Computed values

Pt5Zn (space group Cmmm); r²SCAN; electrons per atom (filled shells, Pt 5d) 9.0; band centre from the Fermi level (filled shells, Pt 5d) -3.40 eV; electrons per atom (filled shells, Zn 3d) 10; band centre from the Fermi level (filled shells, Zn 3d) -7.21 eV
Ti2CoRh (space group P4/mmm); r²SCAN; electrons per atom (filled shells, Ti 3d) 2.9; band centre from the Fermi level (filled shells, Ti 3d) -2.51 eV; electrons per atom (filled shells, Co 3d) 7.7; band centre from the Fermi level (filled shells, Co 3d) -2.78 eV; electrons per atom (filled shells, Rh 4d) 8.3; band centre from the Fermi level (filled shells, Rh 4d) -3.62 eV
Ba4SrBi3O12 (space group Im-3m); r²SCAN; electrons per atom (filled shells, Ba 5p) 5.9; band centre from the Fermi level (filled shells, Ba 5p) -13.09 eV; electrons per atom (filled shells, Bi 6s) 1.1; band centre from the Fermi level (filled shells, Bi 6s) -10.13 eV; electrons per atom (filled shells, Bi 6p) 1.1; band centre from the Fermi level (filled shells, Bi 6p) -5.55 eV
Ti6CuGa5 (space group Cmmm); r²SCAN; electrons per atom (filled shells, Ga 4p) 2.5; band centre from the Fermi level (filled shells, Ga 4p) -3.13 eV
YAu2Ge (space group Cmcm); r²SCAN; electrons per atom (filled shells, Y 4d) 2.1; band centre from the Fermi level (filled shells, Y 4d) -2.93 eV; electrons per atom (filled shells, Au 5d) 9.6; band centre from the Fermi level (filled shells, Au 5d) -5.00 eV; electrons per atom (filled shells, Ge 4s) 1.5; band centre from the Fermi level (filled shells, Ge 4s) -8.87 eV
YMnAl11 (space group C2/m); r²SCAN; electrons per atom (filled shells, Y 4d) 2.2; band centre from the Fermi level (filled shells, Y 4d) -2.57 eV; electrons per atom (filled shells, Mn 3d) 6.0; band centre from the Fermi level (filled shells, Mn 3d) -2.29 eV; electrons per atom (filled shells, Al 3p) 2.1; band centre from the Fermi level (filled shells, Al 3p) -4.28 eV
Ca2Pt9Ga6 (space group P6/mmm); r²SCAN; electrons per atom (filled shells, Pt 5d) 9.0; band centre from the Fermi level (filled shells, Pt 5d) -3.45 eV; electrons per atom (filled shells, Ga 4s) 1.2; band centre from the Fermi level (filled shells, Ga 4s) -7.25 eV; electrons per atom (filled shells, Ga 4p) 2.3; band centre from the Fermi level (filled shells, Ga 4p) -3.93 eV
SrScBi (space group I4/mmm); r2SCAN+rVV10; electrons per atom (filled shells, Sc 3d) 1.9; band centre from the Fermi level (filled shells, Sc 3d) -1.39 eV; electrons per atom (filled shells, Bi 6s) 1.7; band centre from the Fermi level (filled shells, Bi 6s) -11.47 eV; electrons per atom (filled shells, Bi 6p) 4.5; band centre from the Fermi level (filled shells, Bi 6p) -2.99 eV